Simulation summary

Calculations on a surface F atom (bonded to Hf; 0.5 Å below the adsorbate-free surface's top heavy atom) beside intact adsorbed BF3 on F-terminated m-HfO2(-111) (18.3 F nm⁻²) (θ = 0.76 nm⁻²) with r2SCAN on r2SCAN+rVV10 geometries (remark: the surface is metastable, as it has a lower form; a bond of the surface opens) yield a Bader effective charge of fluorine in the ground state of -0.68 e and a Bader charge of F with the core hole (hole charge included) of 0.05 e.